Calculated properties

r2SCAN gives tetragonal HgBr (mercury(I) bromide) (I4/mmm, No. 139) ([100] axis strained uniaxially by +1.6%) a m_e* of 0.35 m_e.